Relaxed structures from a DFT study of these cases:
- an O vacancy with added N near the interface of monoclinic HfO2(001) on amorphous SiO2
- an O vacancy near the interface of monoclinic HfO2(001) on amorphous SiO2

They can include metastable forms and reference structures, such as a clean host or a free molecule. Learned potentials proposed many of the starting structures, and made any amorphous part.

A periodic cell (Hf50NO177Si39, charge +3), relaxed in r2SCAN:
267
Lattice="11.4649 0 0 0.1224 11.5557 0 0 0 26.6217" pbc="T T T"
O 10.46 1.838 0.041
O 0.522 4.072 0.001
O 2.882 8.63 0.045
O 7.926 8.867 0.088
O 3.42 11.299 0.065
O 1.201 6.707 0.2
O 6.058 4.147 0.25
O 2.747 2.274 0.466
O 0.582 9.284 0.466
O 7.435 0.264 0.572
O 9.648 5.265 0.555
Hf 5.664 11.404 0.595
O 5.49 6.989 0.693
Hf 3.575 6.769 0.835
Hf 9.979 9.021 0.914
Hf 0.747 2.237 1.157
Hf 7.684 4.522 1.154
Hf 9.099 0.811 1.337
Hf 4.656 3.179 1.321
Hf 0.117 5.578 1.541
Hf 2.38 10.086 1.501
Hf 6.807 8.015 1.631
O 1.153 0.307 1.734
O 3.557 4.915 1.715
O 8.256 2.719 1.755
O 5.8 9.735 1.841
O 10.615 7.361 1.967
O 5.437 1.463 2.332
O 7.726 6.177 2.423
O 10.098 10.712 2.352
O 0.883 3.771 2.503
O 3.256 8.347 2.537
O 10.777 1.765 2.692
O 8.591 8.69 2.674
O 6.256 4.055 2.775
O 1.606 6.272 2.849
O 3.804 10.968 2.767
O 8.109 0.583 3.238
O 3.499 2.858 3.19
O 10.315 5.136 3.232
O 1.216 9.742 3.248
O 5.862 7.594 3.459
Hf 0.182 0.007 3.583
Hf 7.106 2.314 3.607
Hf 2.594 4.632 3.64
Hf 9.469 6.983 3.642
Hf 4.797 9.355 3.695
Hf 3.945 1.063 3.968
Hf 8.632 10.323 4.023
Hf 10.824 3.366 4.092
Hf 6.29 5.704 4.109
Hf 1.74 7.941 4.084
O 1.9 0.816 4.37
O 6.616 10.059 4.419
O 8.818 3.052 4.478
O 4.288 5.411 4.451
O 11.19 7.604 4.527
O 5.832 1.328 5.006
O 10.505 10.562 5.001
O 1.273 3.651 5.074
O 8.186 5.944 5.088
O 3.619 8.255 5.145
O 11.11 1.486 5.299
O 8.889 8.408 5.308
O 4.331 10.73 5.333
O 6.559 3.798 5.353
O 2.03 6.089 5.42
O 3.564 2.07 5.873
O 10.469 4.388 5.948
O 1.338 8.98 5.932
O 8.246 11.329 5.892
O 5.925 6.611 6.029
Hf 1.564 1.774 6.201
Hf 6.247 10.989 6.236
Hf 8.447 4.091 6.279
Hf 3.906 6.379 6.32
Hf 10.801 8.674 6.253
Hf 9.854 0.471 6.631
Hf 5.294 2.755 6.651
Hf 0.743 5.075 6.725
Hf 7.665 7.381 6.714
Hf 3.083 9.669 6.701
O 2.09 11.467 6.994
O 8.944 2.298 7.138
O 4.332 4.545 7.118
O 6.668 9.147 7.078
O 11.255 6.861 7.161
O 6.194 1.083 7.644
O 10.839 10.349 7.589
O 1.625 3.383 7.7
O 8.537 5.686 7.758
O 3.968 7.973 7.766
O 0.059 1.365 7.922
O 9.316 8.263 7.919
O 4.746 10.551 7.92
O 6.962 3.671 7.979
O 2.418 5.935 8.048
O 8.786 0.168 8.484
O 4.251 2.442 8.521
O 2.016 9.352 8.573
O 11.12 4.73 8.656
O 6.631 7.063 8.687
Hf 1.073 11.18 8.774
Hf 7.863 1.932 8.869
Hf 3.298 4.201 8.889
Hf 10.202 6.558 8.926
Hf 5.62 8.831 8.902
Hf 9.301 9.911 9.222
Hf 4.685 0.609 9.252
Hf 0.115 2.901 9.325
Hf 7.036 5.227 9.379
Hf 2.476 7.548 9.394
O 2.669 0.306 9.619
O 7.349 9.591 9.684
O 0.477 7.204 9.8
O 9.609 2.519 9.936
O 5.019 4.93 9.868
O 11.206 10.204 10.109
O 6.562 0.862 10.245
O 1.98 3.189 10.295
O 8.906 5.481 10.445
O 4.392 7.723 10.436
O 0.428 1.038 10.524
O 7.295 3.347 10.537
O 9.567 8.027 10.507
O 5.102 10.204 10.52
O 2.717 5.623 10.703
O 4.281 1.602 11.077
O 8.947 10.988 11.09
O 2.077 8.613 11.25
Hf 11.541 8.616 11.362
Hf 2.298 1.125 11.508
O 11.233 3.917 11.469
O 6.656 6.159 11.533
Hf 9.16 3.687 11.621
Hf 4.663 5.906 11.642
Hf 7.059 10.458 11.567
Hf 10.562 0.138 11.818
Hf 6.097 2.202 11.777
Hf 1.621 4.435 11.919
Hf 3.887 9.372 11.949
Hf 8.482 7.055 11.998
O 2.94 10.998 12.243
O 7.561 8.718 12.352
O 4.942 3.839 12.521
O 10.578 7.256 12.599
O 10.996 9.985 12.647
O 9.621 1.736 12.834
O 7.2 0.697 12.857
O 2.496 2.807 12.856
O 7.599 3.123 13.039
O 0.714 0.649 13.132
O 9.298 5.12 13.144
O 3.789 7.583 13.062
O 5.463 10.453 13.069
O 1.035 6.24 13.228
O 3.151 5.282 13.302
O 4.79 1.55 13.584
Si 3.963 3.02 13.575
Si 8.209 1.741 13.663
Si 2.618 6.722 13.822
N 11.275 6.855 13.755
Si 5.066 0.006 14.236
O 1.551 9.737 14.304
Si 9.961 5.803 14.446
Si 0.839 11.247 14.444
O 8.844 6.968 14.72
O 3.917 11.024 15.01
O 3.77 3.38 15.092
O 10.798 11.026 15.051
O 2.271 7.363 15.244
O 8.165 1.714 15.273
O 6.176 0.188 15.372
O 1.542 0.378 15.684
Si 1.626 8.814 15.66
O 10.422 5.026 15.772
O 9.054 9.247 16.039
Si 6.869 1.356 16.249
Si 8.603 7.71 16.185
O 0.125 8.758 16.241
Si 10.485 9.971 16.248
Si 2.953 11.147 16.296
O 5.928 2.678 16.407
Si 4.539 3.527 16.511
O 7.062 7.622 16.571
O 4.719 5.123 16.668
O 2.567 9.617 16.706
Si 10.52 5.652 17.328
O 9.454 6.874 17.277
O 3.512 0.38 17.504
O 0.541 6.231 17.535
O 3.517 2.992 17.625
O 4.769 7.642 17.647
O 10.521 10.769 17.623
O 7.228 0.764 17.695
Si 6.265 8.25 17.849
O 6.51 9.834 17.799
Si 4.427 6.077 17.956
Si 3.142 1.654 18.453
O 10.225 4.613 18.534
O 2.92 5.938 18.457
Si 7.129 11.04 18.703
O 1.581 1.576 18.83
Si 1.439 6.347 18.895
O 5.438 5.517 19.078
Si 10.192 10.751 19.207
O 6.819 7.722 19.283
O 8.576 10.721 19.363
O 1.421 7.834 19.484
O 4.094 1.643 19.734
O 10.773 0.498 19.831
O 6.014 11.264 19.839
O 10.865 9.451 19.892
Si 10.948 4.421 20.021
O 0.815 5.34 19.987
Si 0.563 1.476 20.103
Si 6.379 6.374 20.072
O 11.374 2.917 20.316
O 7.66 5.492 20.435
Si 0.844 8.969 20.461
O 1.944 10.171 20.484
Si 4.966 0.7 20.713
O 9.993 4.851 21.243
O 1.42 1.002 21.403
O 5.51 6.703 21.406
O 6.04 1.629 21.474
O 3.992 11.466 21.639
Si 8.475 4.993 21.739
Si 2.383 11.187 21.69
O 5.298 4.096 21.908
O 0.644 8.459 21.99
O 7.834 3.569 22.244
Si 6.337 2.934 22.362
Si 5.061 5.591 22.494
O 8.355 6.151 22.883
O 3.552 5.728 22.992
O 1.871 10.498 23.085
Si 0.815 9.27 23.382
O 5.976 5.731 23.829
O 6.038 2.422 23.88
O 10.849 9.799 23.905
Si 7.332 6.53 24.092
O 10.105 0.675 24.266
O 1.643 4.762 24.303
O 7.035 8.092 24.308
O 11.255 2.957 24.353
O 8.31 10.316 24.418
O 3.498 1.369 24.54
Si 3.189 5.149 24.467
O 1.322 8.287 24.561
O 10.604 5.436 24.742
Si 9.828 10.723 24.73
Si 4.762 2.389 24.842
O 4.056 3.831 24.869
Si 0.294 4.347 25.011
Si 11.068 1.588 25.14
Si 7.268 9.393 25.251
O 8.037 5.966 25.468
O 1.09 1.034 25.641
O 3.478 6.203 25.611
O 5.946 10.213 25.65
Si 9.633 6.166 25.795
Si 2.723 1.057 25.93
O 10.094 7.68 25.984
Si 1.381 8.181 26.159
O 5.168 1.804 26.328
O 9.97 10.749 26.359

A periodic cell (Hf50NO177Si39, charge +3), relaxed in r2SCAN:
267
Lattice="11.4649 0 0 0.1224 11.5557 0 0 0 26.6217" pbc="T T T"
O 0.533 4.056 0.007
O 10.47 1.821 0.055
O 2.885 8.617 0.05
O 7.93 8.84 0.093
O 3.426 11.287 0.069
O 1.206 6.691 0.198
O 6.073 4.136 0.258
O 2.759 2.26 0.473
O 9.638 5.249 0.537
O 0.583 9.263 0.478
O 7.44 0.234 0.588
Hf 5.667 11.383 0.605
O 5.494 6.973 0.692
Hf 3.579 6.75 0.828
Hf 9.981 8.993 0.925
Hf 0.758 2.211 1.167
Hf 7.697 4.489 1.17
Hf 9.107 0.78 1.349
Hf 4.664 3.166 1.327
Hf 0.115 5.556 1.541
Hf 2.381 10.066 1.509
Hf 6.808 7.991 1.639
O 1.153 0.282 1.745
O 3.556 4.898 1.715
O 8.256 2.682 1.764
O 5.801 9.711 1.849
O 10.605 7.33 1.972
O 5.435 1.437 2.337
O 7.724 6.148 2.432
O 10.1 10.678 2.372
O 0.879 3.746 2.507
O 3.251 8.318 2.539
O 10.779 1.733 2.702
O 8.589 8.659 2.696
O 6.253 4.023 2.778
O 3.803 10.941 2.774
O 1.594 6.245 2.855
O 3.498 2.835 3.195
O 10.312 5.104 3.239
O 8.109 0.547 3.254
O 1.22 9.717 3.265
O 5.856 7.563 3.462
Hf 7.093 2.276 3.611
Hf 2.584 4.604 3.646
Hf 0.294 11.529 3.599
Hf 9.464 6.949 3.658
Hf 4.789 9.322 3.701
Hf 3.933 1.036 3.975
Hf 8.628 10.29 4.046
Hf 10.818 3.329 4.098
Hf 6.283 5.673 4.114
Hf 1.731 7.911 4.092
O 1.89 0.784 4.376
O 6.611 10.017 4.433
O 8.807 3.025 4.47
O 4.279 5.389 4.452
O 11.179 7.588 4.531
O 5.822 1.292 5.013
O 10.503 10.521 5.034
O 1.263 3.618 5.075
O 8.18 5.905 5.095
O 3.606 8.228 5.148
O 11.093 1.441 5.313
O 6.54 3.761 5.346
O 4.324 10.702 5.338
O 2.015 6.053 5.427
O 8.886 8.369 5.352
O 3.545 2.026 5.879
O 8.235 11.283 5.913
O 10.458 4.307 5.977
O 5.918 6.576 6.037
O 1.325 8.92 5.962
Hf 1.544 1.724 6.218
Hf 6.236 10.951 6.246
Hf 8.433 4.034 6.275
Hf 3.894 6.343 6.327
Hf 10.793 8.615 6.29
Hf 5.269 2.723 6.649
Hf 9.85 0.412 6.658
Hf 0.732 5.029 6.73
Hf 7.657 7.337 6.735
Hf 3.069 9.653 6.703
O 2.053 11.429 7.01
O 8.892 2.216 7.121
O 4.292 4.503 7.111
O 11.171 6.772 7.13
O 6.666 9.115 7.1
O 10.824 10.28 7.648
O 6.159 1.038 7.655
O 1.593 3.326 7.702
O 8.517 5.63 7.756
O 3.96 7.938 7.767
O 0.02 1.296 7.941
O 4.735 10.519 7.935
O 6.937 3.615 7.952
O 9.291 8.203 8.02
O 2.388 5.898 8.057
O 8.767 0.092 8.527
O 4.229 2.411 8.521
O 2.052 9.359 8.565
O 11.145 4.701 8.718
O 6.608 7.021 8.684
Hf 1.03 11.115 8.828
Hf 7.811 1.863 8.857
Hf 3.242 4.152 8.898
Hf 5.622 8.805 8.905
Hf 10.196 6.497 8.967
Hf 4.636 0.584 9.265
Hf 0.068 2.825 9.347
Hf 7.023 5.168 9.329
Hf 9.324 9.86 9.304
Hf 2.449 7.557 9.362
O 2.634 0.306 9.622
O 0.448 7.344 9.643
O 7.35 9.517 9.743
O 4.986 4.896 9.828
O 9.521 2.514 9.866
O 11.219 10.079 10.218
O 6.506 0.834 10.285
O 1.932 3.144 10.293
O 8.854 5.408 10.415
O 4.396 7.701 10.436
O 0.365 0.94 10.538
O 7.214 3.314 10.515
O 5.071 10.172 10.54
O 2.692 5.575 10.736
O 9.604 7.879 10.722
O 4.231 1.638 11.082
O 2.096 8.609 11.197
O 8.915 10.929 11.152
Hf 2.236 1.129 11.511
O 11.164 3.624 11.455
Hf 4.617 5.924 11.543
O 6.614 6.133 11.468
Hf 0.106 8.371 11.526
Hf 9.129 3.634 11.569
Hf 7.004 10.452 11.588
Hf 6.02 2.23 11.78
Hf 1.468 4.443 11.921
Hf 10.688 11.514 11.895
O 0.169 6.154 11.983
Hf 8.313 7.014 12.025
Hf 3.857 9.339 11.967
O 2.936 10.986 12.212
O 7.429 8.684 12.399
O 4.754 3.968 12.608
O 10.907 9.784 12.725
O 9.569 1.638 12.809
O 7.109 0.726 12.859
O 2.413 2.789 12.873
O 7.596 3.142 13.012
O 9.281 5.249 13.042
O 3.722 7.4 13.045
O 0.711 0.626 13.131
O 5.418 10.458 13.101
N 11.252 6.774 13.187
O 0.898 7.584 13.539
O 4.744 1.587 13.594
Si 8.175 1.738 13.64
Si 3.849 3.009 13.611
O 2.247 5.344 13.617
Si 2.443 6.889 13.954
Si 5.055 0.039 14.247
Si 10.049 5.951 14.278
O 1.651 9.908 14.432
Si 0.913 11.386 14.535
O 8.962 7.139 14.589
O 3.676 3.39 15.125
O 3.926 11.08 15.07
O 10.865 11.14 15.1
O 8.14 1.765 15.253
O 6.174 0.237 15.369
O 2.492 7.57 15.422
O 10.553 5.208 15.606
O 1.612 0.601 15.719
Si 1.713 8.967 15.779
O 9.1 9.349 15.997
Si 8.656 7.809 16.095
Si 6.846 1.424 16.237
O 0.166 8.83 16.239
Si 10.532 10.05 16.259
O 5.899 2.747 16.371
Si 2.991 11.322 16.359
Si 4.515 3.61 16.496
O 7.118 7.701 16.486
O 4.695 5.215 16.568
O 2.528 9.846 16.87
Si 10.592 5.745 17.21
O 9.495 6.936 17.164
O 3.63 0.569 17.506
O 0.595 6.338 17.46
O 4.825 7.723 17.571
O 7.208 0.846 17.689
O 3.556 3.153 17.701
O 10.542 10.812 17.651
Si 6.329 8.298 17.794
O 6.586 9.881 17.781
Si 4.441 6.165 17.868
O 10.29 4.677 18.394
O 2.951 6.075 18.424
Si 3.204 1.791 18.499
Si 7.134 11.113 18.692
O 1.64 1.626 18.84
Si 1.46 6.451 18.843
O 5.452 5.555 18.966
O 6.858 7.727 19.223
Si 10.197 10.829 19.231
O 1.395 7.93 19.447
O 8.58 10.835 19.375
O 10.8 0.575 19.828
O 4.132 1.756 19.795
O 5.985 11.309 19.801
Si 10.968 4.489 19.913
O 0.824 5.423 19.908
O 10.843 9.53 19.942
Si 6.375 6.38 20
Si 0.596 1.546 20.094
O 11.413 2.997 20.24
O 7.632 5.472 20.378
Si 0.836 9.037 20.466
O 1.931 10.241 20.489
Si 4.982 0.744 20.725
O 9.985 4.901 21.12
O 5.485 6.686 21.328
O 1.429 1.074 21.414
O 6.097 1.613 21.499
O 3.992 11.514 21.636
Si 8.482 5.013 21.673
Si 2.38 11.248 21.698
O 5.321 4.081 21.885
O 0.672 8.493 21.988
O 7.866 3.591 22.222
Si 6.375 2.941 22.363
Si 5.072 5.585 22.446
O 8.377 6.182 22.807
O 3.57 5.706 22.974
O 1.866 10.546 23.09
Si 0.83 9.296 23.387
O 6.004 5.751 23.764
O 6.071 2.441 23.886
O 10.857 9.801 23.914
Si 7.364 6.542 24.034
O 10.11 0.669 24.284
O 1.672 4.731 24.305
O 7.058 8.098 24.285
O 11.262 2.948 24.362
O 8.318 10.317 24.437
O 3.521 1.369 24.545
Si 3.215 5.138 24.457
O 1.34 8.306 24.562
O 10.641 5.435 24.739
Si 9.836 10.717 24.748
Si 4.792 2.387 24.848
O 4.089 3.83 24.876
Si 0.318 4.335 25.015
Si 11.078 1.581 25.152
Si 7.277 9.38 25.256
O 8.066 5.96 25.398
O 1.105 1.028 25.646
O 3.49 6.204 25.595
O 5.951 10.192 25.659
Si 9.644 6.154 25.777
Si 2.74 1.049 25.932
O 10.107 7.667 25.987
Si 1.385 8.169 26.16
O 5.188 1.792 26.333
O 9.978 10.733 26.377

A periodic cell (Hf50NO177Si39, charge +2, net moment 1 μB), relaxed in r2SCAN:
267
Lattice="11.4649 0 0 0.1224 11.5557 0 0 0 26.6217" pbc="T T T"
O 10.461 1.821 0.048
O 0.507 4.066 0.007
O 2.871 8.63 0.033
O 7.921 8.865 0.091
O 3.422 11.301 0.063
O 1.189 6.701 0.201
O 6.06 4.152 0.254
O 2.739 2.277 0.463
O 9.633 5.266 0.55
O 0.574 9.278 0.462
O 7.436 0.263 0.571
Hf 5.662 11.412 0.611
O 5.481 7.002 0.686
Hf 3.567 6.774 0.846
Hf 9.973 9.019 0.925
Hf 0.744 2.233 1.17
Hf 7.682 4.516 1.169
Hf 4.654 3.185 1.331
Hf 9.093 0.811 1.353
Hf 0.105 5.574 1.55
Hf 2.373 10.085 1.497
Hf 6.801 8.012 1.639
O 1.15 0.308 1.737
O 3.556 4.918 1.714
O 8.256 2.715 1.761
O 5.801 9.74 1.84
O 10.606 7.357 1.971
O 5.429 1.458 2.329
O 7.715 6.175 2.427
O 10.088 10.707 2.354
O 0.874 3.768 2.508
O 3.248 8.347 2.52
O 10.774 1.757 2.706
O 8.584 8.686 2.687
O 6.248 4.047 2.778
O 1.601 6.266 2.841
O 3.794 10.967 2.763
O 8.1 0.581 3.244
O 3.488 2.859 3.184
O 10.304 5.13 3.232
O 1.198 9.737 3.226
O 5.848 7.594 3.452
Hf 0.177 0.005 3.6
Hf 7.098 2.314 3.626
Hf 2.582 4.632 3.652
Hf 9.464 6.981 3.66
Hf 4.791 9.361 3.697
Hf 3.929 1.065 3.977
Hf 8.625 10.323 4.043
Hf 10.817 3.364 4.111
Hf 6.283 5.705 4.119
Hf 1.73 7.943 4.077
O 1.887 0.806 4.381
O 4.281 5.408 4.447
O 6.61 10.055 4.423
O 8.81 3.052 4.482
O 11.182 7.587 4.539
O 5.82 1.337 5.003
O 10.5 10.567 5.014
O 1.264 3.658 5.077
O 8.181 5.946 5.09
O 3.601 8.268 5.12
O 11.102 1.488 5.323
O 8.896 8.413 5.329
O 4.33 10.747 5.319
O 6.551 3.805 5.353
O 2.022 6.095 5.412
O 3.546 2.078 5.862
O 1.318 9.013 5.879
O 8.237 11.334 5.898
O 10.458 4.389 5.954
O 5.918 6.623 6.015
Hf 1.548 1.772 6.237
Hf 6.237 10.998 6.246
Hf 8.437 4.082 6.297
Hf 3.895 6.377 6.324
Hf 10.802 8.668 6.277
Hf 9.849 0.459 6.669
Hf 5.265 2.774 6.66
Hf 0.736 5.078 6.739
Hf 7.66 7.378 6.729
Hf 3.058 9.69 6.679
O 2.088 11.489 7.019
O 8.92 2.275 7.133
O 4.312 4.554 7.116
O 6.677 9.162 7.078
O 11.267 6.874 7.185
O 6.163 1.089 7.641
O 10.828 10.331 7.622
O 1.6 3.381 7.705
O 3.962 7.996 7.724
O 8.536 5.683 7.755
O 4.732 10.56 7.916
O 0.043 1.345 7.959
O 6.952 3.662 7.969
O 2.411 5.943 8.032
O 9.312 8.244 7.965
O 1.955 9.341 8.45
O 8.768 0.136 8.516
O 4.205 2.453 8.502
O 11.106 4.735 8.648
O 6.612 7.061 8.642
Hf 1.052 11.16 8.832
Hf 7.835 1.91 8.873
Hf 3.251 4.218 8.931
Hf 5.63 8.844 8.892
Hf 10.208 6.555 8.967
Hf 4.646 0.634 9.253
Hf 2.494 7.608 9.347
Hf 9.341 9.877 9.292
Hf 0.081 2.913 9.368
Hf 7.019 5.23 9.365
O 2.642 0.315 9.657
O 7.365 9.528 9.728
O 5.007 4.934 9.832
O 0.515 7.166 9.833
O 9.551 2.537 9.901
O 6.521 0.872 10.249
O 11.232 10.152 10.183
O 1.89 3.288 10.333
O 8.886 5.46 10.429
O 4.384 7.747 10.352
O 7.244 3.351 10.533
O 5.115 10.246 10.498
O 0.386 1.033 10.561
O 9.626 7.985 10.592
O 2.735 5.64 10.671
O 4.228 1.713 11.034
O 2.129 8.94 10.997
O 8.935 10.962 11.127
O 11.14 3.935 11.448
O 6.636 6.198 11.427
Hf 2.249 1.247 11.525
Hf 0.211 8.382 11.538
Hf 9.1 3.647 11.605
Hf 4.646 5.948 11.6
Hf 7.049 10.424 11.6
Hf 6.042 2.21 11.777
Hf 10.713 11.525 11.849
Hf 3.853 9.492 11.88
Hf 1.473 4.73 11.999
Hf 8.436 7.017 11.998
O 3.005 11.172 12.313
O 7.562 8.703 12.413
O 4.918 3.921 12.521
O 10.61 6.747 12.526
O 1.498 7.143 12.624
O 10.948 9.79 12.696
O 7.152 0.648 12.849
O 9.593 1.666 12.783
O 2.416 2.985 12.841
O 7.548 3.038 13.027
O 4.062 7.689 12.985
O 5.434 10.499 13.066
O 0.67 0.651 13.153
O 8.821 5.109 13.184
O 3.069 5.412 13.337
N 11.158 5.824 13.39
O 4.71 1.62 13.549
Si 3.895 3.13 13.547
Si 8.194 1.669 13.622
Si 2.731 6.977 13.639
Si 5.005 0.072 14.2
O 1.597 9.838 14.304
Si 9.732 5.604 14.435
Si 0.854 11.315 14.494
O 8.969 7.016 14.741
O 3.897 11.083 15.04
O 3.753 3.43 15.088
O 2.383 7.466 15.139
O 10.816 11.027 15.081
O 8.181 1.683 15.24
O 6.119 0.263 15.336
Si 1.68 8.852 15.611
O 1.535 0.462 15.732
O 10.129 4.864 15.815
O 0.152 8.689 16.119
O 9.079 9.245 16.103
Si 6.862 1.397 16.202
Si 8.639 7.702 16.206
Si 10.537 9.923 16.24
Si 2.942 11.2 16.324
O 5.958 2.746 16.368
Si 4.556 3.574 16.482
O 7.083 7.627 16.556
O 4.741 5.166 16.658
O 2.529 9.672 16.724
Si 10.406 5.542 17.318
O 9.426 6.837 17.326
O 0.46 6.078 17.443
O 3.5 0.411 17.548
O 3.563 3.03 17.623
O 4.765 7.682 17.608
O 10.66 10.655 17.648
O 7.206 0.799 17.651
Si 6.268 8.265 17.818
O 6.51 9.851 17.768
Si 4.389 6.125 17.92
O 2.859 6.015 18.361
Si 3.151 1.713 18.462
O 10.152 4.534 18.56
Si 7.126 11.071 18.649
O 1.584 1.682 18.832
Si 1.351 6.315 18.796
O 5.345 5.569 19.095
Si 10.206 10.755 19.195
O 6.79 7.736 19.267
O 8.587 10.758 19.281
O 1.231 7.806 19.381
O 10.774 0.536 19.758
O 4.087 1.684 19.756
O 6.027 11.303 19.801
O 0.791 5.303 19.922
Si 10.918 4.397 20.028
O 10.803 9.495 20.008
Si 0.562 1.493 20.092
Si 6.333 6.398 20.065
O 11.359 2.912 20.401
O 7.611 5.497 20.413
Si 0.792 8.926 20.449
O 1.94 10.087 20.448
Si 4.96 0.703 20.696
O 9.964 4.88 21.233
O 1.417 0.938 21.358
O 5.495 6.722 21.421
O 6.016 1.622 21.496
Si 2.381 11.123 21.639
O 3.988 11.418 21.579
Si 8.439 5.011 21.716
O 5.279 4.105 21.908
O 0.655 8.391 21.979
O 7.813 3.58 22.223
Si 6.318 2.942 22.363
Si 5.044 5.6 22.5
O 8.322 6.17 22.858
O 3.535 5.732 22.998
O 1.876 10.447 23.042
Si 0.811 9.229 23.361
O 5.961 5.736 23.832
O 6.036 2.443 23.886
O 10.849 9.784 23.869
Si 7.317 6.541 24.086
O 10.114 0.657 24.264
O 1.633 4.75 24.309
O 7.015 8.101 24.31
O 11.243 2.947 24.363
O 8.315 10.303 24.412
O 3.501 1.374 24.541
Si 3.175 5.152 24.477
O 1.309 8.266 24.557
O 10.596 5.431 24.741
Si 9.837 10.702 24.721
Si 4.761 2.398 24.851
O 4.051 3.838 24.872
Si 0.282 4.34 25.019
Si 11.068 1.573 25.147
Si 7.264 9.399 25.258
O 8.035 5.973 25.448
O 1.093 1.021 25.631
O 3.463 6.208 25.615
O 5.948 10.229 25.652
Si 9.625 6.168 25.793
Si 2.723 1.059 25.931
O 10.089 7.68 25.982
Si 1.371 8.173 26.158
O 5.167 1.812 26.332
O 9.978 10.727 26.346
